DFT results

| Crystal | Case | Theory | Remark | Harmonic frequency [cm-1] | Vibrational wavenumber in the harmonic approximation with hydrogen exchanged for deuterium [cm-1] |
|---|---|---|---|---|---|
| α-cristobalite SiO<sub>2</sub>(101) slab bearing 4.9 single silanols (≡Si-OH) per square nanometer of surface | band of the scissor of CH2 bonded to two C (one mode per cell) at the reacting site after the step O-H* + SiMe3(NC4H8) → O-SiMe2(NC4H8)* + CH4, simulation cell of 1.6 nm² | r2SCAN+rVV10 | such values missed their lab check in r2SCAN+rVV10; the product may have lower forms | 1475 | 1078 |
| Si(100)-2×1 saturated with one NH<sub>2</sub> and one H per dimer (NH<sub>2</sub> groups aligned on one side of the row) | band of the bend of NH bonded to two Si (the lower in wavenumber of 2 such; one mode per cell) at the reacting site after the step N-H* + SiMe3(NMe2) → N-SiMe3* + HNMe2, simulation cell of 1.2 nm² | r2SCAN+rVV10 | the product may have lower forms | 543 | 413 |